- amorphous InGaZnO4, In atom (bonded to 6 O; 3.65 Å from the defect) at an O vacancy holding two H (charge 0; as two H on metals; the missing O was bonded to 3 In and 1 Zn; nearest metals In at 2.1 Å, In at 2.3 Å, Zn at 2.3 Å, In at 2.4 Å and Zn at 2.9 Å): DFT-r2SCAN (remark: such values missed their lab check, which had only other elements; a learned potential made the glass; includes a lasting rearrangement of the glass) quadrupole coupling C_Q of ¹¹⁵In -327 MHz, field-gradient asymmetry η 0.69